Calculated properties

We ran r2SCAN+D3(BJ) on Ga2In2STe3 (space group P3m1) (+1.5% isotropic strain within the (0001) plane) and found that its E(ε) − E(0) is 3.611 meV per atom and its average in-plane normal stress (+ tensile, − compressive) is 1.224 GPa.
We ran HSEsol on ZrIrRhNi (space group Pmmm) and found that its calculated bandgap energy is 0.00 eV.